Simulation summary

MgO (magnesium monoxide), B on the O site (BO); DD-RSH-CAM (remark: the host's gap may be too wide); (3+/4+) charge transition level above the VBM: 3.64 eV
interstitial O near the interface of Al2SiO5 on GaN(0001), 5.4 Å into the GaN from interface 2, the N face, (000-1), of GaN against Al2SiO5, bonded to 4 Ga at charge +2, bonded to 3 Ga at charge -2; r2SCAN meta-GGA (remark: one site in one model; one charge is only metastable; the same calculation in HSE06 missed its lab check); 0/-1 trap level above the GaN valence band edge: 2.75 eV
gas-phase dissociative ionization e⁻ + AlMe3(PMe3) → AlMe3⁺ + PMe3 + 2 e⁻; CCSD(T)//ωB97X-D3(BJ) (remark: not checked against measurements); thermochemical reaction threshold ΔE(0 K): 9.89 eV
monoclinic gallium sesquioxide, C-Li pair (CO–LiGa), charge +1, spin 1/2, on the Ga site with 6 O at a mean 2.00 Å and the O site with 4 Ga at a mean 2.01 Å, about Cs symmetry, nucleus: O with 1 C at 1.39 Å and 1 Ga at 1.90 Å, 1.39 Å from the atom with the most spin, mean of 2 alike; r2SCAN on HSE06 geometries (remark: this charge is never the stable one); ¹⁷O nuclear quadrupole coupling e²Qq/h: -8.64 MHz; local spin population from Voronoi analysis: 0.087 electrons
gaseous Cr(CO)4(N2), name: tetracarbonyl(dinitrogen)chromium; G0W0@ωB97X-D3(BJ)//ωB97X-D3(BJ) (remark: not checked against measurements); binding energy of occupied level 1 counted down from the HOMO, degenerate levels counted once: 7.7 eV; binding energy of occupied level 2 counted down from the HOMO, degenerate levels counted once: 7.9 eV; binding energy of occupied level 3 counted down from the HOMO, degenerate levels counted once: 14.0 eV; binding energy of occupied level 4 counted down from the HOMO, degenerate levels counted once: 14.0 eV; binding energy of occupied level 5 counted down from the HOMO, degenerate levels counted once: 15.1 eV; binding energy of occupied level 6 counted down from the HOMO, degenerate levels counted once: 15.5 eV
rock-salt Al<sub>0.75</sub>Sc<sub>0.25</sub>N co-doped with 2.08 at.% Mg and 2.08 at.% Hf (cation basis), zero pressure, one Al<sub>34</sub>Sc<sub>12</sub>HfMgN<sub>48</sub> SQS; HSE06 on r2SCAN+rVV10 geometries (remark: this method missed its lab check); computed bandgap energy (counting any defect levels): 2.8 eV
ordered AlSb<sub>0.75</sub>As<sub>0.25</sub> (space group P-43m), Zn on the Al site (ZnAl), alloy with ordered site occupancies; r2SCAN+rVV10 with HSE06 band edges (remark: spin-orbit coupling matters here, and is left out; may be too deep; only probably shallow; this method missed its lab check); (−/0) charge transition level above the VBM: 0.13 eV; (−/0) charge transition level below the CBM: 1.29 eV
Zn on In's site beside a vacancy of Se in free-standing monolayer InSe; HSE06 hybrid DFT (remark: a lower bound, as the guest's own compounds aren't counted; not checked against measurements); formation energy E<sub>f</sub> of the neutral defect in the In-rich limit, relative to hcp Zn: 1.55 eV; formation energy E<sub>f</sub> of the neutral defect in the Se-rich limit, relative to hcp Zn: 1.55 eV
unsupported w-ZnO(0001) film (P6_3mc, 6 cation layers), 2×2 cell (36 Å²), adsorbed ion pairs at 3 per cell, F⁻ on the positive face, H⁺ on the negative face; LDA on r2SCAN+rVV10 geometries (remark: not checked against measurements; unsure, as the film's gap is nearly or fully closed in r2SCAN+rVV10; sensitive to the arrangement of H); E<sub>vac</sub> at the face with positive polarisation charge referenced to E<sub>vac</sub> at the face with negative polarisation charge: 5.57 eV
gaseous Te(SH)2, name: bis(sulfanyl)tellurium; binary-encounter-Bethe (BEB) theory on G0W0 levels//ωB97X-D3(BJ) (remark: not checked against measurements); electron-impact total ionization cross section (TICS) at 10 eV: 0.441 Å²; electron-impact total ionization cross section (TICS) at 12 eV: 1.78 Å²; electron-impact total ionization cross section (TICS) at 15 eV: 4.24 Å²; electron-impact total ionization cross section (TICS) at 20 eV: 7.79 Å²; electron-impact total ionization cross section (TICS) at 30 eV: 12.0 Å²; electron-impact total ionization cross section (TICS) at 50 eV: 14.3 Å²
amorphous In-Ga-Zn oxide (In:Ga:Zn = 3:2:1), O atom (bonded to 2 In and 2 Ga; to 1 In and 2 Ga without the defect; 3.25 Å from the defect) at an O vacancy with one H 6.8 Å away (charge +1; as H on metal; the missing O was bonded to 2 In, 1 Ga and 1 Zn; the metals nearest to the vacant site are Zn at 1.9 Å, In at 1.9 Å, Ga at 2.3 Å, In at 2.5 Å and In at 3.4 Å); r2SCAN meta-GGA (remark: such values missed their lab check; a learned potential made the glass; includes a lasting rearrangement of the glass; the sign means little, as η is near 1); ¹⁷O quadrupole coupling constant (C_Q): 2.95 MHz; asymmetry parameter η of the electric field gradient tensor: 0.98
single S atom inserted into amorphous Ti<sub>35</sub>Si<sub>22</sub>N<sub>43</sub>, averaged over the simulated samples; r2SCAN meta-GGA (remark: not checked against measurements; a site's energy may be too low, if the glass itself settled; a most stable site has a host atom moved to another place, and a lower one may have been missed; the glass itself settled at a site, which makes this unsure; a learned potential made the glass); zero-point correction to the solution energy at the most stable site (from triplet S2 gas): 0.03 eV
gas-phase dissociation MgCpCl → MgCp + Cl; r2SCAN-D4//ωB97X-D3(BJ) (remark: not checked against measurements); BDE(0 K): 4.84 eV
bimolecular gas-phase exchange WH<sub>3</sub>Cl<sub>3</sub> + AlH<sub>3</sub> → WH<sub>4</sub>Cl<sub>2</sub> + AlH<sub>2</sub>Cl; ωB97X-D3(BJ); new W–H bond length in the first product: 1.67 Å; BO_Mayer(W–H) of the new bond in product 1: 0.90; first product's Hirshfeld charge on tungsten: 0.42 e; Al-Cl bond length in the second product (bond formed by the reaction): 2.10 Å; Mayer bond index for the Al-Cl bond formed in the second product: 1.18; net charge on Al in the second product from Hirshfeld population analysis: 0.52 e
α-cristobalite SiO2(101) with 4.9 single silanols per nm², band of the C-C stretch of CH bonded to two C and Ru (mixed with the skeletal bend at CH bonded to two C and Ru; bend of CH bonded to two C and Ru; the lower in wavenumber of 2 such; one mode per cell) at the reacting site after the step Ru(chd)(CO)3 → Ru(chd)(CO)2* + CO (chd = 1,3-cyclohexadiene), 1.6 nm² cell; r2SCAN+rVV10 (remark: such values missed their lab check in r2SCAN+rVV10; the product may have lower forms); harmonic normal-mode frequency: 1011 1/cm
Mn in place of Al at the RuAl(110) / TiN(111) (N-terminated) coincidence interface, substituting at the most open Al lattice site, areal density one solute per 1.64 nm², 13:21 cell matching, rotation angle 11.3°, TiN in-plane strains of 1.7% and -1.2%; r2SCAN meta-GGA (remark: not checked against measurements; an idealized interface, with no sites tried inside the TiN); impurity segregation energy with respect to a substitutional lattice site in bulk RuAl (negative if bound): 0.00 eV